Calculated properties

In the lab, unstrained SnO2 (P42/mnm) shows an electron mass of 0.3 m_e (density-of-states). With hybrid DFT (HSE06), we obtain for rutile tin dioxide (-1.5% isotropic strain within the (100) plane) a mean electron effective mass of 0.24 m_e.
With DFT (r2SCAN), we obtain for BaCaMnO4 in No. 107 ([001] axis strained by +1.5%, remaining dimensions unchanged) (remark: doubtful) a mean electron effective mass of 0.41 m_e.
Calculations on SrCaMgPAs in No. 36 (+1.2% isotropic strain within the (100) plane) with mBEEF yield a mean electron effective mass of 0.40 m_e.
Calculations on C14H4S12 in P-1 (+2.4% biaxial strain in the (010) plane) with r2SCAN+D3(BJ) yield a mean electron effective mass of 2.57 m_e.
With r2SCAN+rVV10, we obtain for C2H6Hg in P21/c (at 1.5 GPa) a mean electron effective mass of 0.82 m_e.
Calculations on carbon disulfide in No. 136 (+1.5% isotropic strain within the (001) plane) with HSE06+D3 yield a mean electron effective mass of 1.52 m_e.
With r2SCAN+D3(BJ), we obtain for Sc2OIBr in No. 12 (remark: doubtful: the gap is so narrow that the bands may be inverted) a mean electron effective mass of 1.42 m_e.
Calculations on Cs2AgCuTe2 in No. 187 with PBEsol+D3(BJ)+SOC (remark: doubtful: the gap is so narrow that the bands may be inverted) yield a mean electron effective mass of 0.06 m_e.